- gas-phase reaction SeHMe → SeH + Me: a collision-limit estimate on ωB97M(2)//PBE0-D3(BJ) (remark: not checked against measurements) common logarithm of an upper bound on the high-pressure-limit rate constant in s⁻¹ at 200 °C -12.8, common logarithm of an upper bound on the high-pressure-limit rate constant in s⁻¹ at 300 °C -7.6, common logarithm of an upper bound on the high-pressure-limit rate constant in s⁻¹ at 400 °C -3.9
- gas-phase reaction Si(SiMe3)F3 → SiF3 + SiMe3: a collision-limit estimate on CCSD(T)//PBE0-D3(BJ) (remark: not checked against measurements) common logarithm of an upper bound on the high-pressure-limit rate constant in s⁻¹ at 200 °C -20.7, common logarithm of an upper bound on the high-pressure-limit rate constant in s⁻¹ at 300 °C -13.7, common logarithm of an upper bound on the high-pressure-limit rate constant in s⁻¹ at 400 °C -8.9
- gas-phase reaction ZrCl4(NMe3) → ZrCl4 + NMe3: a collision-limit estimate on PBE0-D3(BJ) (remark: not checked against measurements) common logarithm of an upper bound on the high-pressure-limit rate constant in s⁻¹ at 200 °C 8.3, common logarithm of an upper bound on the high-pressure-limit rate constant in s⁻¹ at 300 °C 10.0, common logarithm of an upper bound on the high-pressure-limit rate constant in s⁻¹ at 400 °C 11.3
- gas-phase reaction Sr(tfac)2 → Sr(tfac) + tfac, tfac: trifluoroacetylacetonato: a collision-limit estimate on ωB97M(2)//PBE0-D3(BJ) (remark: not checked against measurements) common logarithm of an upper bound on the high-pressure-limit rate constant in s⁻¹ at 200 °C -35.4, common logarithm of an upper bound on the high-pressure-limit rate constant in s⁻¹ at 300 °C -25.6, common logarithm of an upper bound on the high-pressure-limit rate constant in s⁻¹ at 400 °C -18.7
- the gas-phase reaction NHI2 → NHI + I: a collision-limit estimate on PBE0-D3(BJ) (remark: not checked against measurements) common logarithm of an upper bound on the high-pressure-limit rate constant in s⁻¹ at 200 °C 2.3, common logarithm of an upper bound on the high-pressure-limit rate constant in s⁻¹ at 300 °C 4.7, common logarithm of an upper bound on the high-pressure-limit rate constant in s⁻¹ at 400 °C 6.4
- gas-phase reaction [BaF2]2 → 2 BaF2: a collision-limit estimate on ωB97M-V//PBE0-D3(BJ) (remark: not checked against measurements) common logarithm of an upper bound on the high-pressure-limit rate constant in s⁻¹ at 200 °C -7.8, common logarithm of an upper bound on the high-pressure-limit rate constant in s⁻¹ at 300 °C -3.3, common logarithm of an upper bound on the high-pressure-limit rate constant in s⁻¹ at 400 °C -0.1
- gas-phase reaction Ga(mmp) → Ga + mmp, mmp: 1-methoxy-2-methyl-2-propoxo: a collision-limit estimate on CCSD(T)//PBE0-D3(BJ) (remark: not checked against measurements) common logarithm of an upper bound on the high-pressure-limit rate constant in s⁻¹ at 200 °C -30.9, common logarithm of an upper bound on the high-pressure-limit rate constant in s⁻¹ at 300 °C -22.5, common logarithm of an upper bound on the high-pressure-limit rate constant in s⁻¹ at 400 °C -16.6
- gas-phase reaction W(CO)5(SMe2) → W(CO)5 + Me2S: a collision-limit estimate on ωB97M-V//PBE0-D3(BJ) (remark: not checked against measurements) common logarithm of an upper bound on the high-pressure-limit rate constant in s⁻¹ at 200 °C 1.6, common logarithm of an upper bound on the high-pressure-limit rate constant in s⁻¹ at 300 °C 4.6, common logarithm of an upper bound on the high-pressure-limit rate constant in s⁻¹ at 400 °C 6.7
- gas-phase reaction SiCp(NMe2)3 → Si(NMe2)3 + Cp: a collision-limit estimate on CCSD(T)//PBE0-D3(BJ) (remark: not checked against measurements) common logarithm of an upper bound on the high-pressure-limit rate constant in s⁻¹ at 200 °C -14.1, common logarithm of an upper bound on the high-pressure-limit rate constant in s⁻¹ at 300 °C -8.0, common logarithm of an upper bound on the high-pressure-limit rate constant in s⁻¹ at 400 °C -3.7
- gas-phase reaction GaMe2(SiCl3) → GaMe2 + SiCl3: a collision-limit estimate on ωB97M(2)//PBE0-D3(BJ) (remark: not checked against measurements) common logarithm of an upper bound on the high-pressure-limit rate constant in s⁻¹ at 200 °C -15.7, common logarithm of an upper bound on the high-pressure-limit rate constant in s⁻¹ at 300 °C -9.8, common logarithm of an upper bound on the high-pressure-limit rate constant in s⁻¹ at 400 °C -5.6
- gas-phase reaction SbI2 → SbI + I: a collision-limit estimate on r2SCAN-D4//PBE0-D3(BJ) (remark: not checked against measurements) common logarithm of an upper bound on the high-pressure-limit rate constant in s⁻¹ at 200 °C -7.1, common logarithm of an upper bound on the high-pressure-limit rate constant in s⁻¹ at 300 °C -3.2, common logarithm of an upper bound on the high-pressure-limit rate constant in s⁻¹ at 400 °C -0.4
- gas-phase reaction Te(vinyl)Cl → TeCl + vinyl: a collision-limit estimate on PBE0-D3(BJ) (remark: not checked against measurements; spin-orbit coupling is treated only roughly) common logarithm of an upper bound on the high-pressure-limit rate constant in s⁻¹ at 200 °C -9.8, common logarithm of an upper bound on the high-pressure-limit rate constant in s⁻¹ at 300 °C -5.0, common logarithm of an upper bound on the high-pressure-limit rate constant in s⁻¹ at 400 °C -1.6
- gas-phase reaction Hf(NMe2)3(SH) → Hf(NMe2)3 + SH: a collision-limit estimate on r2SCAN-D4//PBE0-D3(BJ) (remark: not checked against measurements) common logarithm of an upper bound on the high-pressure-limit rate constant in s⁻¹ at 200 °C -28.1, common logarithm of an upper bound on the high-pressure-limit rate constant in s⁻¹ at 300 °C -20.2, common logarithm of an upper bound on the high-pressure-limit rate constant in s⁻¹ at 400 °C -14.6
- the gas-phase reaction ZnH(OH) → ZnH + OH: a collision-limit estimate on r2SCAN-D4//PBE0-D3(BJ) (remark: not checked against measurements) common logarithm of an upper bound on the high-pressure-limit rate constant in s⁻¹ at 200 °C -29.0, common logarithm of an upper bound on the high-pressure-limit rate constant in s⁻¹ at 300 °C -20.9, common logarithm of an upper bound on the high-pressure-limit rate constant in s⁻¹ at 400 °C -15.3
- gas-phase reaction GeH3(vinyl) → GeH3 + vinyl: a collision-limit estimate on r2SCAN-D4//PBE0-D3(BJ) (remark: not checked against measurements) common logarithm of an upper bound on the high-pressure-limit rate constant in s⁻¹ at 200 °C -17.9, common logarithm of an upper bound on the high-pressure-limit rate constant in s⁻¹ at 300 °C -11.6, common logarithm of an upper bound on the high-pressure-limit rate constant in s⁻¹ at 400 °C -7.1
- gas-phase reaction SnMe3(OSiH3) → SnMe2(OSiH3) + Me: a collision-limit estimate on ωB97M-V//PBE0-D3(BJ) (remark: not checked against measurements) common logarithm of an upper bound on the high-pressure-limit rate constant in s⁻¹ at 200 °C -14.1, common logarithm of an upper bound on the high-pressure-limit rate constant in s⁻¹ at 300 °C -8.5, common logarithm of an upper bound on the high-pressure-limit rate constant in s⁻¹ at 400 °C -4.5